Computed values

We ran harmonic transition-state theory on optB88-vdW//rev-vdW-DF2 on the surface step NH3* + F* → NH2* + HF* on the Al/Rh-terminated (110) face of RhAl (remark: the same calculation in rev-vdW-DF2 missed its lab check on barriers; a lower minimum lies just before the saddle) and found that its base-10 logarithm of the per-site forward rate constant in s⁻¹ at 200 °C and unit coverages is 0.5, its base-10 logarithm of the per-site forward rate constant in s⁻¹ at 300 °C and unit coverages is 2.4 and its base-10 logarithm of the per-site forward rate constant in s⁻¹ at 400 °C and unit coverages is 3.7.
When the reaction Ir(acac)(CO)2* + O* → Ir(acac)(CO)* + CO2* on Ir(111) precovered with 5.0 O per nm² (1.61 nm² cell, acac: acetylacetonate) is calculated with harmonic transition-state theory on RPBE//rev-vdW-DF2 (remark: the barrier may be too high, as the path starts above the reactants' lowest state; the barrier may be too low, as DFT didn't follow the whole path; DFT didn't follow the whole path; may be too fast, as any rise to the separated fragments isn't counted), the base-10 logarithm of the per-site forward rate constant in s⁻¹ at 200 °C and unit coverages is -12.9, the base-10 logarithm of the per-site forward rate constant in s⁻¹ at 300 °C and unit coverages is -8.7 and the base-10 logarithm of the per-site forward rate constant in s⁻¹ at 400 °C and unit coverages is -5.7.